crystal, case, functional, remark, result
reduced-density amorphous InGaZnO4 (ρ = 4.75 g cm⁻³), "O atom (neighbours Zn at 1.99 Å (which has 3 O), Zn at 2.05 Å (3 O), In at 2.16 Å (5 O), In at 2.17 Å (5 O); 2.8 Å from the defect) at an O vacancy (charge 0; the missing O was bonded to 1 In and 3 Zn; nearest metals Zn at 1.6 Å, In at 1.6 Å, Zn at 2.3 Å, Zn at 3.0 Å and Zn at 3.1 Å)", DFT-r2SCAN, not checked against measurements; a learned potential made the glass; includes a lasting rearrangement of the glass; with the core hole its sign may differ, O 1s XPS binding energy shift (initial-state approximation) referenced to the mean of all O sites in the defect-free film 0.44 eV; initial-state O 1s core-level shift (CLS) from the same atom's binding energy in the pristine structure 0.46 eV
4H-CSi, "lithium-for-carbon substitution (Li_{C}), Wyckoff site 2a, coordination number 4 with Si ligands, mean distance 1.89 Å, each chemical potential equal to the energy per atom of the pure element", DFT-HSE06, not checked against measurements, formation energy with the Fermi level at midgap 6.04 eV; q minimizing the formation energy E_f(q) at EF = Eg/2 above the VBM 1 e; formation energy in the +3 charge state with the Fermi level at the valence band maximum 1.69 eV; formation energy in the +2 charge state with the Fermi level at the valence band maximum 3.02 eV; formation energy in the +1 charge state with the Fermi level at the valence band maximum 4.47 eV; formation energy in the 0 charge state with the Fermi level at the valence band maximum 6.50 eV
first intermediate in the aqueous cleavage of the Si-O bond of Si(OSiH3)2(OH)-OSiH3 (a cluster model of SiO2) by H2O2 (keeping its O-O bond), "3 further explicit waters, etchant at 1 mol/L, associative path; at this point: adduct", ωB97M-V/SMD//B3LYP-D4, -, Wiberg bond order between the central Si and the leaving O 0.57; IAO atomic charge at the Si centre 1.85 e; IAO charge on the leaving O -1.02 e
"surface reaction Nb(CH3)3Cl2_ads → Nb(CH3)2Cl2_ads + CH3_ads on NbSi2(10-12), Si termination", -, harmonic transition-state theory on optB88-vdW//rev-vdW-DF2, the same calculation in rev-vdW-DF2 missed its lab check on barriers, "200 °C forward rate constant, log10(k/s⁻¹) 11.4; 300 °C forward rate constant, log10(k/s⁻¹) 11.7; 400 °C forward rate constant, log10(k/s⁻¹) 11.9; log10 of the reactive sticking coefficient at 300 °C 0.0"
dissociation of adsorbed SiClF into adsorbed SiCl and an adsorbed F atom on Si-terminated MnP-type RhSi(011) (axes b < a < c), -, harmonic transition-state theory on rev-vdW-DF2, this method missed its lab check on barriers, "200 °C forward rate constant, log10(k/s⁻¹) 8.0; 300 °C forward rate constant, log10(k/s⁻¹) 8.8; 400 °C forward rate constant, log10(k/s⁻¹) 9.4; log10 kb (s⁻¹ per site, unit coverages) at 300 °C 8.8"
acid hydrolysis of the Si–N bond in the silicon nitride cluster model Si(NH2)3-NH2 by H3O⁺ in aqueous solution, "microsolvated by 3 extra waters, 1 mol/L etchant, associative route", ωB97M-V/SMD//B3LYP-D4, this method missed its lab check; ωB97M-V's Si-N barriers are far below those from measured etch rates, activation free energy at 25 °C (largest rise from the reactants or any earlier minimum) 38.9 kJ/mol; decadic logarithm of the Eyring–Polanyi rate per bond in s⁻¹ at 25 °C with etchant at 1 mol dm⁻³ 6.0
amorphous Al2O3 with 7.2 OH per nm², "reaction Mo(CO)6 → Mo(CO)5* + CO at a full inhibitor layer of hexanethiol (bound by HexSH + OH* → C6H13S* + H2O; 4.5 per nm²), less one molecule per cell,, 1.11 nm² cell", r2SCAN+rVV10, not checked against measurements; one patch of a glass that a learned potential made; the slab has a lower form, E(separated products) − E(separated reactants) 0.98 eV
amorphous In-Zn oxide (In:Zn = 2:1), "In atom (bonded to 6 O; to 5 O without the defect; 2.79 Å from the defect) at interstitial H (charge -1; as a hydroxyl; nearest metals In at 2.5 Å, In at 2.8 Å, In at 2.8 Å, In at 3.1 Å and In at 3.4 Å)", HSE06 on r2SCAN geometries, "such values missed their lab check, which had only other elements; a learned potential made the glass; metals trap two of the electrons, and in HSE06 such forms are almost never as stable as charge +1; includes a lasting rearrangement of the glass", ¹¹⁵In C_Q 194 MHz